First-principles data

Crystal  Symmetry  System  Functional  Remark  Lowest principal value of the elastic dipole difference, saddle point minus orientation-averaged ground state (positive = expansive) [eV]  Middle eigenvalue of ΔP = P_saddle − ⟨P_ground state⟩, with ⟨ ⟩ the average over orientations (positive for lattice expansion) [eV]  Maximum eigenvalue of the elastic dipole difference P_saddle − ⟨P_gs⟩, with ⟨ ⟩ the average over orientations (positive = expansive) [eV]
hcp cobalt metal  P6_3/mmc, #194  H_i migration, path: the lowest for long-range travel  DFT (PBEsol)  a rival form or path lies close; the same calculation in RPBE missed its lab check  -0.3  2.3  3.1
monoclinic hafnium(IV) oxide  -  C_i migration, path: the lowest for long-range travel along one line, charge +4  r2SCAN meta-GGA  a rival form or path lies close; not checked against measurements  -19.6  -8.3  12.1
gallium monophosphide  -  Li_i migration, path: the lowest for long-range travel, charge +1  HSE06 hybrid DFT  not checked against measurements  -0.9  2.1  2.1
monoclinic zirconium(IV) oxide  -  Zr-vacancy-assisted migration of Zr-site Nb, path: the lowest for long-range travel along one line, charge -3  DFT (PBEsol)  a rival form or path lies close; not checked against measurements  -7.7  7.3  11.5
hafnium zirconate  Pc, #7  Si_i migration, an ordered alloy, path: the lowest for long-range travel along one line, charge +4  HSE06 hybrid DFT  a rival form or path lies close; not checked against measurements  -14.0  -6.9  10.2
theta-Al2O3  C2/m  As migration by the interstitial mechanism, path: the lowest for long-range travel along one line, charge -1  HSE06 hybrid DFT  a rival form or path lies close; not checked against measurements  -16.2  -7.7  8.9
indium gallium zinc oxide  P2/m, #10  Pt_i migration, with its cations ordered, path: the lowest for long-range travel along one line, charge +2  r2SCAN meta-GGA  a rival form or path lies close; not checked against measurements  -5.3  3.4  6.5
W  Im-3m  H migration by the interstitial mechanism, path: the lowest for long-range travel  RPBE  the same calculation in PBEsol missed its lab check  -2.2  0.4  2.5
elemental rhodium  -  H_i migration, path: the lowest for long-range travel  r2SCAN meta-GGA  the same calculation in PBEsol missed its lab check  -0.7  3.8  3.8
hexagonal La2O3  P-3m1  Ag migration by the interstitial mechanism, path: the lowest for long-range travel within one plane, charge +1  DFT (PBEsol)  not checked against measurements  4.1  4.2  19.4
beta-Si3N4  P63/m  Pt migration by the interstitial mechanism, path: the lowest for long-range travel along one line, charge 0  r2SCAN meta-GGA  not checked against measurements  -7.8  -0.7  7.3
magnesium monoxide  -  Mg-vacancy-assisted migration of Mg-site Ti, path: the lowest for long-range travel, charge 0  DFT (PBEsol)  not checked against measurements  2.1  5.8  17.3
rutile germanium(IV) oxide  P4_2/mnm, #136  C_i migration, path: the lowest for long-range travel, charge +2  DFT (PBEsol)  not checked against measurements  -2.8  -0.9  12.5
4H-SiC  P63mc  O migration by the interstitial mechanism, path: the lowest for long-range travel within one plane, charge -2  r2SCAN meta-GGA  unreliable, as a carrier is only weakly bound; not checked against measurements  -5.4  -0.3  13.7
zinc-blende SiGe  F-43m, #216  Co_i migration, an ordered alloy, path: the lowest for long-range travel, charge +1  HSE06 hybrid DFT  a rival form or path lies close; not checked against measurements  1.1  1.8  4.0
rock-salt zirconium(III) nitride  Fm-3m, #225  O_i migration, path: the lowest for long-range travel  DFT (PBEsol)  not checked against measurements  -18.9  13.5  20.9
zinc-blende InP  F-43m  Ti migration by the vacancy mechanism, path: the lowest for long-range travel, on In's site, paired with a vacancy of In, charge -2  DFT (PBEsol)  the same calculation in r2SCAN missed its lab check  -1.1  0.7  4.2
aluminium nitride  -  Si_i migration, path: the lowest for long-range travel within one plane, charge +4  DFT (PBEsol)  depends on the cell's size; a rival form or path lies close; not checked against measurements  6.8  7.3  14.5
bixbyite yttrium sesquioxide  -  F_i migration, path: the lowest for long-range travel, charge -1  r2SCAN meta-GGA  a rival form or path lies close; not checked against measurements  -2.3  2.4  7.7
zinc-blende boron nitride  -  Ru_i migration, path: the lowest for long-range travel, charge +1  DFT (PBEsol)  a rival form or path lies close; not checked against measurements  -24.5  1.2  13.1
Al  Fm-3m  He migration by the interstitial mechanism, path: the lowest for long-range travel  RPBE  a rival form or path lies close; the same calculation in PBEsol missed its lab check  -1.7  2.5  2.5
anatase (titanium(IV) oxide)  -  C_i migration, path: the lowest for long-range travel, charge +4  r2SCAN meta-GGA  not checked against measurements  0.4  2.9  4.3
C54 titanium disilicide  Fddd, #70  Ti-vacancy-assisted migration of Ti-site Ag, path: the lowest for long-range travel along one line  r2SCAN meta-GGA  a rival form or path lies close; not checked against measurements  -0.1  6.3  18.3
MnP-type NiSi  Pnma  Zn migration by the vacancy mechanism, path: the lowest for long-range travel along one line, on Ni's site, paired with a vacancy of Ni  DFT (PBEsol)  a rival form or path lies close; not checked against measurements  2.9  6.3  17.3
monoclinic gallium sesquioxide  -  Na_i migration, path: the lowest for long-range travel along one line, charge +1  DFT (PBEsol)  not checked against measurements  -4.8  1.1  6.2
wurtzite GaN  P63mc  Si migration by the vacancy mechanism, path: the lowest for long-range travel within one plane, on Ga's site, paired with a vacancy of Ga, charge -2  HSE06 hybrid DFT  a rival form or path lies close; not checked against measurements  -12.9  -9.9  4.8
zinc-blende ZnS  F-43m  O migration by the vacancy mechanism, path: the lowest for long-range travel, on S's site, paired with a vacancy of S, charge +2  DFT (PBEsol)  not checked against measurements  3.8  4.3  9.1
α-quartz silicon(IV) oxide  -  H_i migration, path: the lowest for long-range travel along one line, charge +1  HSE06 hybrid DFT  not checked against measurements  -8.6  1.2  6.2
carbon  Fd-3m, #227  Mn_i migration, path: the lowest for long-range travel, charge +1  HSE06 hybrid DFT  a doubtful electronic state; the same calculation in r2SCAN missed its lab check  -15.2  11.4  17.0
hafnium(IV) silicate  I4_1/amd, #141  B_i migration, path: the lowest for long-range travel along one line, charge +3  r2SCAN meta-GGA  not checked against measurements  -6.2  4.9  8.0
elemental ruthenium  -  Ru-vacancy-assisted migration of Ru-site Ni, path: the lowest for long-range travel  r2SCAN meta-GGA  a rival form or path lies close; the same calculation in PBEsol missed its lab check  -0.2  1.1  12.3
titanium(III) nitride  -  N-vacancy-assisted migration of N-site C, path: the lowest for long-range travel  r2SCAN meta-GGA  a rival form or path lies close; not checked against measurements  -8.6  5.8  25.2